Simulation summary

tetragonal O₁₅Sr₃Ta₅ [P4/mbm, #127] by r²SCAN → electronic density of states at the Fermi level N(E_F) 0.11 per eV per atom
tetragonal Au₄InLa₂Si₃ [P4̄m2, #115] by r²SCAN → unscreened Drude plasma frequency ħω_p 4.44 eV, smallest principal value of unscreened ħω_p 3.41 eV, lowest plasmon excitation energy 12.96 eV, solar-weighted absorptance of an optically thick sample 45 %, visible light transmittance of a 10 nm film 21 %, hyperbolic bandwidth 0.00 eV
trigonal AlLaNpO₆ [P3̄1c, #163], 237Np Mössbauer spectroscopy by r²SCAN → δ_IS (Np, rel. to NpAl₂) -62 mm/s
tetragonal Ba₂LaPd₄Sn₃ [P4̄m2, #115] by r²SCAN → V_zz(Ba) -4.45 ×10²¹ V/m², EFG asymmetry parameter η at the Ba site 0.85, Ba quadrupolar coupling constant C_Q (absolute value) 25.4 MHz, maximum barium nuclear quadrupole resonance (NQR) frequency 14.1 MHz, V_zz(La) 23.8 ×10²¹ V/m², EFG asymmetry parameter η at the La site 0.00
rhombohedral Ba₃MnPuS₆ [R3̄c, #167] by r2SCAN+rVV10 → magnetic polarization J 0.37 T, spin polarization at E_F 100 %
orthorhombic As₂LaNi₅ [Immm, #71] by r²SCAN → 4s orbital population per As atom (occupied states) 1.5, centre of gravity of the occupied As 4s states with respect to the Fermi energy -12.36 eV, 4p orbital population per As atom (occupied states) 3.8, centre of gravity of the occupied As 4p states with respect to the Fermi energy -4.78 eV
Rb3TiBr7 [Cm] by HSE06 → calculated minimum direct band gap 2.62 eV, calculated SOC-corrected band gap 2.51 eV
trigonal Br₈Mn₂Rb₃Tl [P3̄m1, #164] by r2SCAN+U+rVV10 → CBM effective mass 2.80 m₀